First-principles data

rev-vdW-DF2 predicts that an isolated sheet of LiSbO2 (P4mm) (3 layers thick) has a mean nearest-neighbour distance of 1.994 Å, a thickness excluding van der Waals radii of 10.05 Å and an average interlayer spacing of 4.285 Å.
BLYP gives a (1 1 0)-oriented Fe2CoNi surface (P4/mmm) (6.1 Å thick film) a maximum site-projected spin moment of 2.853 μB.